We ran r²SCAN on orthorhombic InYBa₂Te₅ (space group Cmc2₁) and found that its modulus of rigidity is 17 GPa and its Young's modulus of elasticity is 42 GPa.

We ran r²SCAN on orthorhombic InCdAu₆ (space group Amm2) and found that its modulus of rigidity is 18 GPa and its Young's modulus of elasticity is 51 GPa.

We ran r2SCAN+U+rVV10 on orthorhombic V₇CoCu₈O₃₂ (space group Fmm2) and found that its modulus of rigidity is 41 GPa and its Young's modulus of elasticity is 109 GPa.

When tetragonal CdHgMg₂Se₄ (space group P4̄m2) is calculated with r2SCAN+rVV10, the modulus of rigidity is 15 GPa and the Young's modulus of elasticity is 41 GPa.

When orthorhombic SnCdLi₂Se₄ (space group Pna2₁) is calculated with r2SCAN+rVV10, the modulus of rigidity is 13 GPa and the Young's modulus of elasticity is 35 GPa.

When trigonal ZnBaO₂ (space group P3₁21) is calculated with r2SCAN+rVV10, the modulus of rigidity is 36 GPa and the Young's modulus of elasticity is 97 GPa.

When rocksalt SnAs (space group Fm3̄m) is calculated with r2SCAN+rVV10, the modulus of rigidity is 44 GPa and the Young's modulus of elasticity is 111 GPa.

When monoclinic BeHg₂Te₃ (space group Cc) is calculated with r²SCAN, the modulus of rigidity is 20 GPa and the Young's modulus of elasticity is 53 GPa.